Relaxed structures from a DFT study of these cases:
- an O vacancy with added H near the interface of SiO2 on GaN(1-100)
- an O vacancy near the interface of SiO2 on GaN(1-100)

They can include metastable forms and reference structures, such as a clean host or a free molecule. Learned potentials proposed many of the starting structures, and made any amorphous part.

A periodic cell (Ga80H5N80O69Si35, charge +2, net moment 1 μB), relaxed in HSE06:
269
Lattice="12.7344 0 0 0 10.3688 0 -0.7418 0.9081 25.2844" pbc="T T T"
N 10.896 4.701 0.427
Ga 10.907 2.727 0.601
N 4.576 4.833 0.641
Ga 1.396 8.041 0.601
N 10.855 9.887 0.648
N 1.464 10.03 0.604
Ga 1.407 2.79 0.691
N 7.715 4.615 0.718
N 1.399 4.742 0.68
Ga 10.936 7.932 0.652
Ga 7.739 8.015 0.706
Ga 4.594 2.873 0.808
Ga 4.551 8.055 0.809
N 4.621 10.008 0.837
Ga 7.733 2.696 0.946
N 7.698 9.982 0.916
Ga 12.522 0.236 1.495
Ga 12.486 5.422 1.473
N 12.514 2.185 1.582
Ga 9.344 5.363 1.553
Ga 2.969 5.477 1.6
N 9.348 7.311 1.634
N 12.553 7.375 1.591
Ga 9.35 0.21 1.722
Ga 2.986 0.278 1.694
N 2.983 2.229 1.694
N 9.405 2.155 1.732
Ga 6.17 5.424 1.663
N 2.92 7.418 1.678
N 6.158 7.366 1.696
Ga 6.148 0.266 1.84
N 6.114 2.205 1.841
Ga 12.515 2.822 3.416
N 2.976 4.809 3.447
N 9.354 4.775 3.432
N 12.511 4.786 3.36
Ga 12.537 8.006 3.422
N 12.532 9.971 3.383
Ga 9.376 2.822 3.522
Ga 2.971 2.853 3.506
N 6.156 4.801 3.509
Ga 2.944 8.024 3.502
Ga 6.162 7.999 3.526
Ga 9.357 7.971 3.465
N 9.357 9.929 3.531
N 2.969 9.981 3.509
Ga 6.153 2.852 3.61
N 6.152 9.949 3.62
Ga 1.357 5.429 4.34
Ga 10.952 5.42 4.346
Ga 1.357 0.25 4.369
Ga 7.777 0.229 4.449
Ga 10.967 0.224 4.377
N 1.361 2.206 4.392
N 10.966 2.181 4.42
Ga 4.551 5.443 4.404
Ga 7.774 5.423 4.392
N 1.36 7.38 4.423
N 4.542 7.389 4.436
N 7.768 7.367 4.428
N 10.963 7.37 4.396
Ga 4.543 0.248 4.457
N 4.541 2.202 4.471
N 7.779 2.189 4.458
Ga 1.369 2.839 6.217
Ga 10.946 2.834 6.234
N 1.373 4.795 6.208
N 7.767 4.79 6.248
N 10.947 4.79 6.213
Ga 1.376 8.02 6.247
Ga 10.96 8.011 6.228
N 1.375 9.977 6.228
N 10.955 9.966 6.234
Ga 4.559 2.846 6.274
Ga 7.774 2.837 6.27
N 4.565 4.8 6.256
Ga 4.553 8.021 6.264
Ga 7.767 8.013 6.252
N 4.553 9.972 6.289
N 7.769 9.965 6.284
Ga -0.207 5.432 7.146
Ga 2.959 5.437 7.138
Ga 9.366 5.428 7.149
Ga -0.205 10.612 7.147
Ga 6.165 10.614 7.149
N -0.209 2.197 7.168
N 2.957 2.2 7.164
N 6.169 2.203 7.181
N 9.362 2.199 7.197
Ga 6.171 5.433 7.152
N -0.193 7.384 7.213
N 2.958 7.391 7.216
N 6.156 7.383 7.176
N 9.372 7.38 7.167
Ga 2.954 10.615 7.155
Ga 9.37 10.612 7.155
Ga 2.969 2.846 8.968
Ga 9.349 2.847 9.02
Ga -0.222 2.851 8.973
Ga 6.181 2.858 8.991
N -0.204 4.806 9.013
N 2.967 4.801 8.994
N 6.176 4.808 9.016
N 9.366 4.796 9.006
Ga -0.183 8.018 9.046
Ga 6.163 8.019 8.995
Ga 9.377 8.029 8.982
N -0.205 9.97 9.002
N 2.967 9.981 9.018
N 6.168 9.972 8.988
N 9.36 9.985 9.006
Ga 2.966 8.029 9.051
N 1.373 2.19 9.875
N 4.579 2.2 9.891
Ga 4.562 5.444 9.887
Ga 7.786 5.425 9.928
Ga 10.938 5.429 9.948
Ga 1.39 5.461 9.914
N 7.774 7.379 9.881
Ga 1.365 10.602 9.895
Ga 4.591 10.615 9.859
Ga 7.751 10.643 9.878
Ga 10.947 10.626 9.908
N 7.744 2.229 9.977
N 10.942 2.215 9.953
N 4.562 7.395 9.987
N 10.957 7.383 9.963
N 1.407 7.407 10.088
Ga 1.355 2.9 11.631
Ga 4.588 2.874 11.673
N 4.57 4.813 11.73
Ga 7.792 8.063 11.654
N 4.601 9.958 11.729
N 7.727 10.012 11.695
N 10.959 9.979 11.741
Ga 7.729 2.867 11.823
Ga 10.936 2.873 11.769
N 1.385 4.84 11.754
N 7.813 4.804 11.798
N 10.919 4.817 11.816
Ga 4.618 8.011 11.818
Ga 10.951 8.028 11.769
N 1.371 9.928 11.787
Ga 1.39 7.99 11.983
Ga 2.993 10.608 12.388
N 2.946 2.177 12.467
N -0.153 2.184 12.634
Ga 6.192 5.42 12.636
N 6.264 7.369 12.637
Ga 9.336 10.613 12.601
N 9.344 2.175 12.656
Ga -0.218 5.402 12.741
N 9.329 7.452 12.673
Ga -0.227 10.581 12.717
Ga 6.184 10.594 12.71
N 6.078 2.195 12.801
Ga 2.994 5.335 12.763
Ga 9.358 5.467 12.827
N -0.239 7.352 12.905
N 3.104 7.445 13.088
H 9.387 2.45 13.637
Si 2.922 2.084 14.182
Si 0.029 2.832 14.245
O 6.132 4.527 14.214
O 6.043 9.566 14.217
O 9.152 9.811 14.198
H 3.132 0.555 14.338
O -0.066 4.422 14.275
Si 6.386 8.005 14.276
Si 9.23 8.22 14.273
O -0.154 9.64 14.284
Si 5.752 2.997 14.365
Si 12.172 8.107 14.507
O 9.547 5.078 14.599
O 1.506 2.401 14.812
O 4.147 2.899 14.756
Si 3.646 7.551 14.772
O 7.835 7.648 14.909
O 11.64 2.009 15.043
O 5.192 7.147 14.983
O 10.631 7.823 14.952
H 2.521 5.561 15.296
O 6.38 2.181 15.575
O 3.513 8.92 15.623
O 0.203 7.381 15.729
O 2.878 6.332 15.784
Si 9.37 4.71 16.156
O 7.929 4.037 16.356
Si 11.361 2.311 16.61
O 10.453 3.613 16.645
Si 7.22 2.704 16.859
O 8.167 1.448 17.119
Si 3.827 9.174 17.245
O 10.709 1.036 17.333
O 0.056 2.624 17.278
O 9.474 5.861 17.276
Si 0.044 7.555 17.353
Si 2.761 6.362 17.568
O 0.329 9.119 17.607
O 2.7 10.268 17.6
O 3.633 7.66 17.822
O 1.216 6.54 17.879
O 5.21 9.626 17.948
O 11.441 7.184 18.121
Si 9.314 1.071 18.161
O 6.39 3.087 18.171
O 3.389 5.035 18.157
Si 1.384 9.935 18.504
Si 10.059 6.506 18.634
Si 0.421 2.44 18.843
O 9.012 10.019 18.776
O 0.778 0.897 19.127
O 1.666 3.37 19.125
O 8.931 7.521 19.149
O 9.4 2.238 19.277
O 4.196 2.816 19.413
Si 3.098 3.971 19.392
Si 5.784 2.576 19.573
O 1.876 8.905 19.614
Si 5.607 9.85 19.555
O 11.929 2.92 19.741
O 6.06 1.01 19.751
Si 8.532 8.912 19.834
O 10.405 5.589 19.937
O 6.906 8.972 19.981
Si 10.563 2.383 20.405
O 4.287 9.588 20.47
O 6.403 3.351 20.845
O 3.078 4.7 20.81
Si 2.92 8.766 20.831
O 10.857 0.901 20.925
O 3.37 7.238 20.906
O 8.148 5.311 21.166
O 5.464 5.752 21.224
O 9.383 9.119 21.207
Si 9.747 5.066 21.338
O 10.066 3.481 21.464
Si 3.88 5.875 21.549
Si 6.693 4.756 21.592
O 12.036 9 21.767
Si 10.685 9.917 21.789
O 2.03 9.162 22.094
O 10.332 5.745 22.716
Si 0.562 9.302 22.783
O 3.476 5.797 23.116
O 0.313 10.886 23.111
O 6.708 4.683 23.207
O 10.517 10.438 23.298
O 8.208 11.04 23.839
O 2.63 0.878 23.852
O 5.426 11.066 23.9
O 8.274 6.614 23.965
Si 9.878 6.459 24.113
O 5.626 6.818 24.138
O 0.557 8.442 24.142
Si 9.74 1.038 24.292
Si 1.098 1.286 24.265
Si 6.903 5.868 24.279
O 10.085 2.599 24.375
O 0.796 2.848 24.375
Si 4.038 6.62 24.383
O 10.452 7.915 24.375
Si 4.029 1.296 24.51
O 3.472 8.095 24.529
H 7.037 8.725 24.477
Si 6.857 1.163 24.557
O 4.068 2.888 24.553
O 6.945 2.734 24.674
H 0.69 5.984 24.999

A periodic cell (Ga80H5N80O69Si35, net moment 1 μB), relaxed in HSE06:
269
Lattice="12.7344 0 0 0 10.3688 0 -0.7418 0.9081 25.2844" pbc="T T T"
N 10.894 4.699 0.418
Ga 10.904 2.724 0.599
N 4.574 4.832 0.63
Ga 1.393 8.039 0.602
N 10.85 9.885 0.645
N 1.462 10.03 0.6
Ga 1.404 2.788 0.692
N 7.714 4.608 0.705
N 1.396 4.741 0.672
Ga 10.932 7.93 0.656
Ga 7.736 8.012 0.701
Ga 4.592 2.873 0.807
Ga 4.549 8.05 0.806
N 4.62 10.006 0.829
Ga 7.731 2.693 0.945
N 7.695 9.981 0.907
Ga 12.519 0.232 1.499
Ga 12.484 5.418 1.475
N 12.51 2.182 1.575
Ga 9.34 5.358 1.552
Ga 2.967 5.473 1.598
N 9.342 7.307 1.626
N 12.551 7.372 1.585
Ga 9.346 0.207 1.724
Ga 2.985 0.275 1.694
N 2.981 2.226 1.687
N 9.403 2.151 1.726
Ga 6.168 5.42 1.658
N 2.918 7.415 1.67
N 6.157 7.363 1.687
Ga 6.145 0.262 1.84
N 6.112 2.201 1.835
Ga 12.511 2.816 3.417
N 2.973 4.803 3.436
N 9.349 4.768 3.421
N 12.506 4.779 3.351
Ga 12.533 7.999 3.424
N 12.529 9.964 3.374
Ga 2.967 2.847 3.507
Ga 9.372 2.815 3.523
N 6.153 4.794 3.496
Ga 2.941 8.016 3.502
Ga 6.158 7.991 3.525
Ga 9.351 7.963 3.465
N 9.353 9.922 3.523
N 2.966 9.974 3.5
Ga 6.149 2.845 3.611
N 6.148 9.942 3.611
Ga 1.353 5.42 4.342
Ga 10.948 5.411 4.348
Ga 1.353 0.24 4.372
Ga 10.964 0.215 4.379
N 1.357 2.197 4.382
N 7.775 2.179 4.449
N 10.962 2.172 4.412
Ga 4.547 5.434 4.404
Ga 7.769 5.414 4.393
N 1.356 7.372 4.413
N 4.54 7.38 4.425
N 7.764 7.358 4.419
N 10.958 7.361 4.386
Ga 4.539 0.238 4.459
Ga 7.772 0.22 4.452
N 4.537 2.193 4.461
Ga 1.365 2.826 6.219
Ga 10.943 2.821 6.236
N 1.367 4.781 6.197
N 4.559 4.786 6.244
N 7.762 4.777 6.237
N 10.941 4.777 6.204
Ga 10.956 7.998 6.229
N 1.37 9.963 6.218
N 10.952 9.953 6.224
Ga 4.553 2.833 6.276
Ga 7.768 2.824 6.271
Ga 1.371 8.006 6.25
Ga 4.547 8.006 6.266
Ga 7.761 8 6.254
N 4.548 9.958 6.279
N 7.763 9.952 6.276
Ga 2.952 5.422 7.142
Ga 12.523 5.416 7.15
N 2.952 2.183 7.155
N 6.164 2.187 7.171
N 9.358 2.184 7.187
N 12.522 2.182 7.161
Ga 6.164 5.418 7.154
Ga 9.36 5.413 7.151
N -0.2 7.368 7.203
N 2.954 7.376 7.206
N 6.152 7.368 7.168
N 9.366 7.365 7.158
Ga -0.208 10.595 7.152
Ga 2.949 10.598 7.161
Ga 6.157 10.598 7.154
Ga 9.366 10.597 7.155
Ga -0.223 2.832 8.978
Ga 2.963 2.826 8.97
Ga 6.171 2.838 8.991
Ga 9.345 2.829 9.019
N -0.212 4.786 9.004
N 2.958 4.78 8.983
N 6.169 4.788 9.005
N 9.357 4.778 9.001
Ga 6.15 8 9.001
Ga 9.372 8.009 8.983
N -0.208 9.952 8.995
N 2.96 9.96 9.01
N 6.159 9.954 8.984
N 9.356 9.966 8.995
Ga -0.181 7.998 9.051
Ga 2.958 8.007 9.058
N 1.369 2.167 9.876
N 4.572 2.175 9.883
N 10.937 2.195 9.947
Ga 1.383 5.443 9.921
Ga 4.552 5.428 9.887
Ga 7.774 5.403 9.931
Ga 10.933 5.409 9.946
N 7.768 7.356 9.872
Ga 1.363 10.575 9.911
Ga 4.577 10.587 9.876
Ga 7.745 10.623 9.871
Ga 10.944 10.605 9.905
N 7.741 2.209 9.965
N 4.557 7.378 9.984
N 10.952 7.363 9.957
N 1.4 7.387 10.085
Ga 1.357 2.889 11.635
Ga 7.778 8.038 11.649
Ga 4.58 2.865 11.664
N 1.375 4.827 11.747
N 4.558 4.801 11.708
N 4.582 9.926 11.735
N 7.726 9.986 11.68
N 10.952 9.956 11.732
Ga 7.721 2.844 11.814
Ga 10.936 2.854 11.769
N 7.796 4.783 11.804
N 10.908 4.798 11.81
Ga 4.58 7.968 11.844
Ga 10.954 8.005 11.77
N 1.369 9.898 11.788
Ga 1.416 7.949 12.011
Ga 2.982 10.576 12.446
N 2.951 2.173 12.471
N -0.157 2.154 12.633
N 9.339 2.154 12.649
Ga 6.162 5.395 12.64
N 6.258 7.345 12.633
Ga 9.329 10.591 12.589
Ga -0.22 5.382 12.74
N 9.322 7.434 12.664
Ga -0.227 10.549 12.709
Ga 6.174 10.558 12.688
N 6.08 2.159 12.768
Ga 2.987 5.319 12.778
Ga 9.348 5.453 12.816
N -0.25 7.33 12.915
N 3.11 7.37 13.112
H 9.375 2.426 13.63
H 2.932 4.583 14.126
Si 2.904 2.063 14.179
Si 0.018 2.807 14.241
O 6.023 4.471 14.2
O 6.081 9.556 14.21
O 9.156 9.795 14.191
Si 5.762 2.916 14.344
O -0.15 4.384 14.264
Si 6.375 7.985 14.274
Si 9.22 8.202 14.262
O -0.185 9.621 14.286
H 2.989 10.853 14.278
Si 12.155 8.085 14.515
O 9.501 5.061 14.597
O 1.494 2.386 14.819
O 4.227 2.593 14.847
Si 3.624 7.476 14.861
O 7.833 7.63 14.906
O 10.61 7.796 14.95
O 5.209 7.124 14.986
O 11.644 1.971 15.056
O 6.572 2.183 15.496
O 3.597 8.94 15.62
O 2.865 6.393 15.799
O 0.165 7.38 15.754
Si 9.369 4.735 16.162
O 7.907 4.142 16.463
Si 11.363 2.318 16.606
O 10.399 3.578 16.624
Si 7.256 2.74 16.845
O 8.227 1.51 17.142
Si 3.862 9.167 17.239
O 0.04 2.701 17.271
O 9.581 5.891 17.264
O 10.755 1.048 17.385
Si 2.786 6.393 17.436
Si 0.092 7.573 17.372
O 0.377 9.151 17.585
O 2.756 10.295 17.605
O 1.252 6.574 17.903
O 3.627 7.7 17.887
O 5.246 9.64 17.958
O 6.332 3.042 18.114
O 3.417 5.086 18.131
Si 9.349 1.097 18.186
O 11.487 7.259 18.188
Si 1.425 9.975 18.478
Si 10.11 6.545 18.636
Si 0.439 2.493 18.821
O 9.019 10.041 18.782
O 0.811 0.95 19.076
O 1.663 3.442 19.112
O 8.947 7.535 19.144
O 9.421 2.25 19.318
Si 3.107 4.039 19.339
O 4.171 2.841 19.402
Si 5.752 2.585 19.541
O 1.864 8.98 19.643
Si 5.615 9.865 19.555
O 6.049 1.03 19.779
O 11.957 2.938 19.758
Si 8.543 8.925 19.829
O 10.424 5.61 19.941
O 6.923 8.995 19.996
Si 10.599 2.399 20.424
O 4.303 9.603 20.486
O 6.399 3.392 20.788
O 3.102 4.726 20.787
Si 2.926 8.795 20.828
O 10.892 0.916 20.947
O 3.368 7.269 20.927
O 8.163 5.319 21.162
O 5.48 5.795 21.223
O 9.402 9.13 21.201
Si 9.763 5.082 21.333
O 10.097 3.502 21.48
Si 3.888 5.899 21.532
Si 6.696 4.776 21.565
O 12.047 8.999 21.771
Si 10.702 9.922 21.79
O 2.047 9.176 22.113
O 10.343 5.762 22.714
Si 0.575 9.304 22.783
O 3.485 5.796 23.104
O 0.311 10.886 23.113
O 6.709 4.679 23.183
O 10.517 10.434 23.301
O 2.627 0.888 23.849
O 8.206 11.041 23.832
O 5.424 11.07 23.893
O 8.272 6.605 23.952
Si 9.877 6.462 24.113
O 5.63 6.813 24.13
O 0.558 8.442 24.141
Si 9.738 1.034 24.292
Si 1.096 1.289 24.266
Si 6.903 5.857 24.265
O 10.082 2.596 24.37
O 0.79 2.85 24.371
Si 4.04 6.617 24.372
O 10.441 7.92 24.373
Si 4.028 1.297 24.508
O 4.07 2.89 24.549
O 3.479 8.094 24.521
H 7.034 8.728 24.47
Si 6.856 1.165 24.552
O 6.945 2.736 24.668
H 0.686 5.983 24.991

A periodic cell (Ga80H5N80O69Si35, charge +3), relaxed in HSE06:
269
Lattice="12.7344 0 0 0 10.3688 0 -0.7418 0.9081 25.2844" pbc="T T T"
N 10.898 4.688 0.427
Ga 10.909 2.715 0.598
N 4.576 4.818 0.642
Ga 10.939 7.92 0.64
Ga 1.398 8.034 0.584
N 10.856 9.876 0.642
N 1.463 10.024 0.603
Ga 1.41 2.782 0.698
N 7.716 4.608 0.723
N 1.402 4.733 0.683
Ga 7.74 8.003 0.704
Ga 4.595 2.86 0.809
Ga 4.551 8.038 0.796
N 4.62 9.994 0.837
Ga 7.734 2.687 0.946
N 7.698 9.969 0.917
Ga 12.522 0.226 1.491
Ga 9.348 5.354 1.549
Ga 12.488 5.414 1.468
N 12.515 2.175 1.586
Ga 2.972 5.468 1.597
N 9.353 7.301 1.631
N 12.558 7.366 1.585
Ga 9.351 0.199 1.717
Ga 2.987 0.267 1.691
N 9.407 2.145 1.734
N 2.986 2.217 1.702
Ga 6.169 5.414 1.66
N 2.919 7.41 1.674
N 6.157 7.355 1.694
Ga 6.148 0.254 1.838
N 6.116 2.193 1.846
Ga 12.52 2.815 3.416
N 9.361 4.767 3.434
N 12.518 4.779 3.363
Ga 12.543 7.999 3.414
N 12.537 9.964 3.387
Ga 2.977 2.845 3.508
Ga 9.382 2.813 3.52
N 2.982 4.802 3.452
N 6.162 4.793 3.512
Ga 2.949 8.016 3.495
Ga 6.166 7.992 3.52
Ga 9.363 7.964 3.458
N 9.363 9.922 3.532
N 2.974 9.973 3.514
Ga 6.158 2.843 3.61
N 6.157 9.941 3.625
Ga 1.364 5.423 4.338
Ga 10.96 5.414 4.342
Ga 1.362 0.244 4.367
Ga 7.783 0.223 4.446
Ga 10.971 0.218 4.374
N 1.367 2.2 4.401
N 10.972 2.175 4.428
Ga 4.558 5.437 4.401
Ga 7.781 5.416 4.386
N 1.365 7.375 4.426
N 4.547 7.383 4.44
N 7.774 7.361 4.429
N 10.969 7.364 4.398
Ga 4.549 0.241 4.455
N 4.547 2.196 4.48
N 7.785 2.182 4.465
Ga 1.379 2.836 6.22
Ga 10.954 2.831 6.237
N 1.386 4.793 6.22
N 10.96 4.787 6.219
Ga 1.383 8.018 6.243
Ga 7.777 8.012 6.245
Ga 10.965 8.01 6.223
N 1.383 9.975 6.238
N 10.961 9.964 6.241
Ga 4.571 2.843 6.277
Ga 7.785 2.833 6.271
N 4.576 4.797 6.265
N 7.781 4.787 6.25
Ga 4.564 8.019 6.261
N 4.563 9.969 6.298
N 7.779 9.963 6.29
Ga -0.197 5.431 7.143
Ga 2.972 5.437 7.135
Ga 6.187 5.432 7.142
Ga 9.379 5.429 7.143
Ga -0.2 10.613 7.143
Ga 6.178 10.615 7.147
N -0.198 2.198 7.182
N 2.969 2.199 7.179
N 6.18 2.203 7.195
N 9.372 2.199 7.21
N -0.186 7.381 7.217
N 2.968 7.39 7.224
N 6.167 7.382 7.183
N 9.379 7.382 7.175
Ga 2.965 10.615 7.152
Ga 9.377 10.613 7.16
Ga 2.989 2.847 8.974
Ga -0.212 2.851 8.983
Ga 6.203 2.857 9
Ga 9.362 2.851 9.026
N -0.189 4.807 9.03
N 2.99 4.804 9.013
N 6.204 4.809 9.02
N 9.386 4.801 9.006
Ga -0.185 8.023 9.037
Ga 2.979 8.033 9.046
Ga 6.186 8.025 8.992
Ga 9.383 8.038 8.983
N -0.202 9.973 9.01
N 2.981 9.985 9.035
N 6.185 9.975 9
N 9.367 9.992 9.024
N 1.395 2.201 9.897
N 4.595 2.208 9.92
Ga 4.605 5.446 9.861
Ga 7.816 5.438 9.923
Ga 10.947 5.438 9.95
Ga 1.398 5.459 9.895
N 7.785 7.393 9.904
Ga 1.365 10.614 9.876
Ga 4.614 10.623 9.853
Ga 10.953 10.635 9.921
Ga 7.763 10.652 9.9
N 7.758 2.236 10
N 10.956 2.222 9.969
N 4.575 7.395 9.997
N 10.965 7.393 9.975
N 1.415 7.402 10.09
Ga 1.392 2.883 11.66
Ga 4.608 2.854 11.71
Ga 7.805 8.087 11.676
N 7.726 10.036 11.729
Ga 7.749 2.881 11.842
Ga 10.952 2.882 11.781
N 1.434 4.844 11.798
N 4.619 4.812 11.754
N 7.852 4.817 11.785
N 10.941 4.828 11.82
Ga 4.664 8.041 11.805
Ga 10.94 8.049 11.773
N 1.368 9.94 11.794
N 4.621 9.97 11.753
N 10.968 9.998 11.766
Ga 1.352 8.02 11.947
Ga 2.996 10.638 12.302
N 2.967 2.143 12.528
Ga 3.047 5.514 12.479
N -0.125 2.216 12.649
Ga 6.263 5.45 12.636
Ga 9.343 10.629 12.632
N 9.363 2.191 12.681
Ga -0.22 5.424 12.746
N 6.27 7.385 12.66
N 9.337 7.462 12.7
Ga -0.223 10.617 12.743
Ga 9.38 5.473 12.845
Ga 6.196 10.622 12.774
N 6.092 2.237 12.862
N -0.234 7.369 12.907
N 3.103 7.377 13.075
H 9.403 2.473 13.66
O 6.36 4.602 14.232
O 9.149 9.813 14.224
Si 3.013 2.232 14.273
Si 0.064 2.886 14.259
O -0.037 4.478 14.28
Si 6.369 7.993 14.315
Si 9.229 8.222 14.304
O 6.028 9.554 14.252
O -0.127 9.652 14.299
Si 5.744 3.151 14.385
O 4.099 3.395 14.52
Si 12.174 8.128 14.499
O 9.589 5.116 14.619
H 3.494 0.903 14.73
O 1.546 2.497 14.821
Si 3.613 7.555 14.782
O 7.828 7.646 14.933
O 11.658 2.06 15.022
O 5.147 7.116 14.996
O 10.65 7.843 14.979
H 1.633 6.659 15.547
O 3.497 8.969 15.55
O 6.094 2.287 15.68
O 2.628 6.438 15.69
O 0.248 7.374 15.716
O 8.136 3.679 16.196
Si 9.418 4.645 16.153
Si 11.362 2.322 16.597
O 10.68 3.765 16.666
Si 7.146 2.635 16.877
O 10.496 1.092 17.137
O 7.886 1.258 17.215
Si 3.77 9.181 17.201
O 0.066 2.395 17.304
O 9.249 5.745 17.32
Si -0.035 7.513 17.378
Si 2.713 6.359 17.509
O 2.58 10.204 17.552
O 3.623 7.639 17.733
O 0.201 9.069 17.693
O 1.171 6.532 17.869
O 5.14 9.657 17.898
O 11.32 7.05 17.978
Si 9.203 1.028 18.108
O 3.323 5.011 18.053
O 6.462 3.238 18.196
Si 1.329 9.861 18.543
Si 9.944 6.435 18.612
O 9.104 9.965 18.764
Si 0.421 2.345 18.881
O 1.668 3.295 19.109
O 8.864 7.492 19.135
O 0.78 0.812 19.242
O 9.363 2.22 19.195
Si 3.062 4 19.348
O 4.229 2.919 19.409
Si 5.577 9.905 19.494
O 6.042 1.065 19.638
Si 5.81 2.644 19.559
O 1.904 8.8 19.582
O 11.901 2.869 19.714
Si 8.512 8.9 19.814
O 10.369 5.573 19.923
O 6.885 9.032 19.91
Si 10.508 2.356 20.353
O 4.258 9.674 20.419
O 2.989 4.82 20.714
Si 2.936 8.8 20.83
O 10.775 0.88 20.895
O 6.443 3.311 20.88
O 3.483 7.32 20.998
O 8.129 5.321 21.175
O 5.441 5.678 21.209
O 9.346 9.081 21.202
Si 9.723 5.048 21.332
O 10.015 3.455 21.414
Si 3.87 5.881 21.545
Si 6.692 4.732 21.611
O 12.018 9.015 21.742
Si 10.645 9.9 21.773
O 2.002 9.227 22.047
O 10.323 5.709 22.712
Si 0.541 9.33 22.761
O 3.472 5.753 23.112
O 0.289 10.908 23.108
O 6.71 4.672 23.222
O 10.499 10.422 23.284
O 8.203 11.03 23.839
O 2.622 0.867 23.854
O 5.421 11.052 23.9
O 8.275 6.606 23.97
Si 9.88 6.441 24.108
O 5.619 6.803 24.134
O 0.558 8.461 24.115
Si 9.736 1.027 24.285
Si 1.094 1.287 24.264
Si 6.903 5.864 24.284
O 10.086 2.588 24.371
O 0.803 2.85 24.381
Si 4.03 6.593 24.374
O 10.462 7.893 24.368
Si 4.023 1.282 24.509
O 3.457 8.068 24.522
H 7.034 8.709 24.475
Si 6.852 1.151 24.556
O 4.065 2.875 24.555
O 6.939 2.721 24.678
H 0.694 5.966 24.998
